We ran DFT-HSE06 on monoclinic Ti₃Se₄ (space group #12) (+3.6% shear strain between [010] and [001]) (remark: doubtful) and found that its largest local magnetic moment (spin contribution) is 0.874 μ_B. When monoclinic MoTlOCl₄ (space group #5) (+3% uniaxial strain along [001], other dimensions held) is calculated with TASK, the largest local magnetic moment (spin contribution) is 0.959 μ_B.